According to EAM (force field), Pt7Al [Fm-3m] (+3% uniaxial strain along [111]) has a strain-induced change in total energy of 7.352 meV atom⁻¹ and a uniaxial stress σ (positive in tension) of 4.785 GPa.
According to PET-OMat-S (machine-learned potential), Pd2AuAgSn4 [P-3m1, no. 164] (uniaxially strained by +1% along [0001]) has a strain-induced change in total energy of 0.350 meV atom⁻¹ and a uniaxial stress σ (positive in tension) of 0.445 GPa.